We ran rev-vdW-DF2 on Hf2NbS8Zr (P3m1) (pressure: 8 GPa) and found that its DOS within ~0.4 eV of EF is 0.244 states/eV per atom. We ran r²SCAN+D3(BJ) on ScSbSe3 (P21/m) (+1.6% biaxial strain in the (001) plane, other dimensions held) and found that its electron effective mass is 0.70 m_0. When Rh3Si2Y (P6/mmm) is calculated with PBEsol, the ΔHf is -1.05 eV/atom. We ran EAM (force field) on Ni5Ti (C2/m) and found that its volume is 11.7 Å³/atom. We ran SevenNet-l3i5 (machine-learned potential) on LiO3Ru (R-3) and found that its elastic stiffness coefficient c11 is 139.2 GPa, its elastic stiffness coefficient c12 is 82.86 GPa, its elastic stiffness coefficient c13 is 27.44 GPa, its elastic stiffness coefficient c33 is 66.93 GPa and its elastic stiffness coefficient c44 is -0.09 GPa. When Fe2Ga2O5 (P-3m1) is calculated with BEEF-vdW, the volume is 11.8 Å³/atom. When C3Ge2Sn3 (Pm) (ε_[100] = +0.75%, uniaxial) is calculated with PBEsol, the DOS within ~0.2 eV of EF is 0.084 states/eV per atom, the E(ε) − E(0) is 0.340 meV atom⁻¹ and the uniaxial stress σ (positive in tension) is 0.846 GPa. When SeZr3 (Cmcm) (at the lattice parameters of Ti3Se) is calculated with PBEsol, the elastic Debye temperature θD is 421.2 K. We ran MACE-MPA-0 (machine-learned potential) on BaCu2Si (R3m) and found that its volume is 22.7 Å³/atom. We ran PBEsol on C2HfMg2V3 (P3m1) (remark: doubtful: the average over energy may be far from the value at the Fermi level itself, and can even change the other way) and found that its DOS within ~0.2 eV of EF is 0.749 states/eV per atom. We ran r²SCAN+D3(BJ) on C6H10INO2 (P-1) (at 8 GPa) and found that its d_max from N to its first coordination shell is 1.023 Å and its relative volume change is -23.72 %. We ran HSE06+BSE on C3H7NO2 (P-1) and found that its binding energy of the lowest Q = 0 exciton is 3.415 eV, its EX (lowest bright state) is 5.547 eV and its n(589 nm) with excitonic effects is 1.594. We ran PET-OMat-S (machine-learned potential) on IrMnPt6 (I4/mmm) ((001) biaxial strain, ε = +1.2%) and found that its volume is 15.5 Å³/atom. When Cl4Si (I-43m) (pressure: 1 GPa) is calculated with DD-r²SCANH, the calculated minimum direct band gap is 10.03 eV. We ran r2SCAN on FeSi5 (I4/mcm) (-3% equibiaxial strain in (001), other strain components zero) and found that its DOS within ~0.4 eV of EF is 0.432 states/eV per atom, its E(ε) − E(0) is 27.90 meV atom⁻¹ and its average in-plane stress (tensile positive) is -12.54 GPa. We ran rVV10 on C12H8O2S (C2/c) (pressure: 0.5 GPa) and found that its calculated minimum direct band gap is 2.702 eV. When PdPtSSe3 (C2/m) (P-1-type order, 46% pairs of dissimilar atoms) is calculated with r²SCAN+D3(BJ), the DOS within ~0.4 eV of EF is 0.286 states/eV per atom and the energy relative to the Cm ordering is -22.44 meV atom⁻¹. We ran SevenNet-0 (machine-learned potential) on In2Ni8Sb (C2/m) and found that its lowest zone-centre optic mode frequency (negative when imaginary) is -37.82 cm-1. We ran SCAN+rVV10 on Mo2CrMn (Fm-3m) and found that its volume is 13.2 Å³/atom. We ran PBEsol on CuGa2S2Sb (I-4m2) and found that its elastic stiffness coefficient c44 is 39.48 GPa, its ν_VRH is 0.310, its aggregate compressional wave velocity VP is 4.676 km s⁻¹, its aggregate shear-wave velocity VS is 2.455 km s⁻¹ and its elastic Debye temperature θD is 293.7 K. We ran GW (G0W0 from PBE) on S (P3221) (at 1 GPa) and found that its calculated minimum direct band gap is 3.481 eV. When PtS2 (R-3m) (pressure: 4 GPa) is calculated with TASK, the calculated minimum direct band gap is 1.583 eV. We ran r2SCAN on Ca2CdCo3 (R-3m) (FM configuration) and found that its net spin moment is 0.64 μB/atom. When CaGeNaTl (F-43m) is calculated with PET-OMat-S (machine-learned potential), the ΔHf is -0.27 eV/atom. We ran PET-MAD-S 1.6+D3(BJ) (machine-learned potential) on monoclinic AlNbO4 (+1.5% strain along the [010] axis, no transverse cell relaxation) and found that its E(ε) − E(0) is 2.753 meV atom⁻¹ and its uniaxial stress σ (positive in tension) is 4.917 GPa. We ran PBEsol on Nb5Se4 (I4/m) and found that its volume is 18.4 Å³/atom. When AlGaIn2N4 (Imm2) (+2% equibiaxial strain in (001), other strain components zero) is calculated with HSE06, the calculated minimum direct band gap is 1.542 eV, the E(ε) − E(0) is 10.15 meV atom⁻¹ and the average in-plane stress (tensile positive) is 6.115 GPa. We ran HSE06 on FeO6Pb2Ta (P4/mmm) (remark: not the ground state; doubtful: it includes the strain energy of another functional's geometry) and found that its ΔHf is -1.91 eV/atom. When Al2AsBiGe2Sr4 (Pm) is calculated with r2SCAN (remark: doubtful: it includes the strain energy of another functional's geometry), the ΔHf is -0.69 eV/atom. We ran PET-OMat-S (machine-learned potential) on CFeMoSi2Y2 (Cm) (remark: without LO-TO splitting) and found that its top zone-centre optical mode is 747 cm-1. When Al3Ga2NP4 (R3m) is calculated with GFN1-xTB (tight binding), the volume is 20.0 Å³/atom. When FeSi2Zr2 (C2/m) is calculated with PBEsol, the volume is 15.7 Å³/atom.